Calculated properties

The (010) surface of CoNiB in Fdd2 (4.6 Å film) was studied in HSEsol, where its net magnetic moment equals 0.54 μB per atom.

MgRh2W (110) in P4/mmm (6.1 Å film) was studied in r²SCAN+SOC, where its surface energy equals 2.21 J/m².

Ag substituting for Cu in stannite CdCu2SiTe4 (1 in 8) was studied in HSE, where its theoretical widest gap near the Fermi level equals 1.201 eV and its theoretical gap between filled and empty levels equals 1.201 eV.

ScTi2NbC4 in Imma was studied in mBEEF (remark: doubtful: it includes the strain energy of another functional's geometry), where its formation energy equals -0.79 eV per atom.

Within GGA-PBEsol, Pt substituting for Au (site 4 of 7) in Au13Cu3 in Amm2 (1 in 26) is found to have a substitution energy of 0.10 eV.

Within MACE-MPA-0 (machine-learned potential), Zn substituting for Ag (site 2 of 4) in Ag4Al7 in P1 (1 in 12) (remark: doubtful) is found to have a substitution energy of 0.15 eV.

The (100) surface of Si2CGe in Fmm2 (5.2 Å film) was studied in TM (remark: doubtful: it includes the strain energy of another functional's geometry), where its surface energy equals 1.31 J/m².

Within GGA-PBEsol, CoInLa2 in Cmcm is found to have a volume of 25.8 Å³ per atom.